| formula | symmetry | system | theory | remark | result | expt. |
|---|---|---|---|---|---|---|
| gas-phase dissociation GeF4(SMe2)⁺ (in loosely held pieces) → GeF3(SMe2) + F⁺ | - | - | ωB97M-V//ωB97X-D3(BJ) | not checked against measurements | E_diss at 0 K 13.58 eV | - |
| a-Ta2O5 with a surface OH coverage of 4.7 per nm² | - | MoCl5 adsorbed on a full inhibitor layer of ethanol (bound by EtOH + OH* → C2H5O* + H2O; 4.7 per nm²), 1.27 nm² surface unit cell | transition-state theory on HSE06-D3(BJ)//r2SCAN+rVV10 | not checked against measurements; it binds more strongly between the inhibitors; one patch of a glass that a learned potential made; rates may be too high at low temperature; the slab has a lower form; with estimated vibrations | log10 of the molecular desorption rate constant in s⁻¹ at 250 °C 11.5; log10 of the molecular desorption rate constant in s⁻¹ at 400 °C 12.7 | - |
| adsorbed CO on Al-terminated RuAl(100) carrying 5.6 pre-adsorbed I per nm² | - | 1.07 nm² surface supercell | RPBE//rev-vdW-DF2 | the same calculation in rev-vdW-DF2 missed its lab check on clean surfaces; the surface itself rearranges | energy of adsorption (negative = exothermic) -0.44 eV; coverage-induced change in adsorption energy from the clean surface (positive if weaker) 0.15 eV | - |
| reaction cyclo[CCCHCHCH]* → CHCHCHCC* on Mo/N-terminated β-Mo2N(001) | - | - | harmonic transition-state theory on r2SCAN+rVV10//rev-vdW-DF2 | the same calculation in rev-vdW-DF2 missed its lab check on barriers | log10 of the rate constant of the forward reaction in s⁻¹ at 200 °C -0.3; log10 of the rate constant of the forward reaction in s⁻¹ at 300 °C 2.1; log10 of the rate constant of the forward reaction in s⁻¹ at 400 °C 3.8; log10(k_rev/s⁻¹) at 300 °C 0.8 | - |
| protolytic equilibrium [Co(OH)3(H2O)3] ⇌ [Co(OH)4(H2O)2]⁻ + H⁺ in aqueous medium | - | - | ωB97M-V/SMD//B3LYP-D4 with 12 explicit outer waters | this method missed its lab check; the method's mean absolute error on like measurements is 1.6 log units | pK_a at 25 °C 8.9; ΔG°_rxn(25 °C) 51.0 kJ/mol | - |
| O vacancy near the interface of Hf0.5Zr0.5O2/SiO2 on Si(001) | - | 4.6 Å into the amorphous Hf0.5Zr0.5O2 from interface 2, the first interface of SiO2 with Hf0.5Zr0.5O2, total charge +1, reaction: H in the O vacancy → the vacancy + H on a nearby anion | r2SCAN + harmonic transition-state theory | one path at one site in one model; an end point may not be fully relaxed; the end differs between HSE06 and r2SCAN; only H's modes are counted; no tunnelling; not checked against measurements | KIE (kH/kD) of the reverse reaction at 125 °C 4.4; KIE (kH/kD) of the reverse reaction at 400 °C 2.6 | - |
| VSi2 | P6222 | (10-13) surface, outer planes as cut: V/Si2/Si/V2 at depths of 0.0/0.3/0.6/0.9 Å | RPBE//rev-vdW-DF2 | not checked against measurements | vacuum work function 4.28 eV | VSi2 (P6222): work function 3.2 eV (298 K) |
| gas-phase dissociative electron attachment e⁻ + Nb(NtBu)(OH)3 → Nb(NtBu)(OH)2 + OH⁻ | - | - | PBE0-D3(BJ)//ωB97X-D3(BJ) | not checked against measurements | thermodynamic energy threshold E_thr at 0 K 3.37 eV | - |